DFT results

With DFT-PBEsol, we obtain for orthorhombic ordered Sc1.5In0.5YN3 (space group Pmmm) a compression modulus of 190 GPa.
With DFT-HSE06, we obtain for tetragonal Rh4Ru2Sc3Zr3 (space group I4/mmm) (remark: without LO-TO splitting) a highest phonon wavenumber at q = 0 (without LO–TO splitting) of 307 cm^-1.